Simulation summary

Li2MgZrSe4 (P2/m) was studied in DFT (PBEsol), where its directionally averaged hole effective mass (harmonic mean) equals 0.389 mₑ, its G_VRH equals 30.03 GPa, its VRH Young's modulus equals 74.57 GPa, its ν (Hill average) equals 0.241 and its vL (polycrystal) equals 4.364 km/s.

Li2O (Fm-3m) (+1.5% uniaxial strain along [001]) was studied in PBEsol+D3(BJ), where its strain-induced change in total energy equals 1.155 meV atom⁻¹ and its applied uniaxial stress (σ > 0 for tension) equals 3.128 GPa.

LaAlSn2 (P-3m1, no. 164) was studied in DFT (PBEsol), where its incompressibility equals 57 GPa.

Within r2SCAN meta-GGA, AlAsO4 (Cmcm, no. 63) is found to have an electron effective mass m* of 0.41 mₑ.

Within DFT (PBEsol), Mg3CdS3Se (Cm, no. 8) is found to have a calculated minimum direct band gap of 2.274 eV.

BeCuSn2As4 (I-42m, no. 121) was studied in MACE-MPA-0 (machine-learned potential), where its elastic constant C44 equals 35.69 GPa, its ν (Hill average) equals 0.308, its vL (polycrystal) equals 4.284 km/s, its transverse elastic wave velocity in the polycrystal equals 2.258 km/s and its θD^el equals 261.7 K.

Within SCAN0, H4NF (P-43m, no. 215) (under +4.5% shear between [110] and [001]) is found to have a calculated bandgap of 10.12 eV.

BaCaAu2Bi2 (P-3m1) was studied in DFT (PBEsol), where its G_VRH equals 23.81 GPa, its VRH Young's modulus equals 61.07 GPa, its elastic constant C11 equals 116.0 GPa, its elastic constant C12 equals 57.77 GPa, its elastic constant C13 equals 23.24 GPa and its elastic constant C33 equals 45.40 GPa.

Within DFT (PBEsol), Mn4GaAl (Cmmm) is found to have a formation energy from the elements of -0.22 eV per atom.

Within DFT (PBEsol), SiGe (P-6m2, no. 187) (under +2.4% shear between [0001] and [11-20]) is found to have a calculated minimum direct band gap of 0.539 eV.

RbLiTiF6 (P312) was studied in DD-r²SCANH+SOC, where its calculated minimum direct band gap equals 11.30 eV.

La2Pt2O3N (Fmmm, no. 69) was studied in MACE-MPA-0 (machine-learned potential) (remark: doubtful: it relaxed to a cell whose proportions differ from the given one's by over 8%; without LO-TO splitting), where its top zone-centre optical mode equals 774 cm⁻¹.